DFT results

Crystal	Symmetry	Theory	C33 [GPa]	C44 [GPa]	C66 [GPa]
C15 Fe2Zr	Fd-3m, no. 227	DFT-LDA	276	87.9	87.9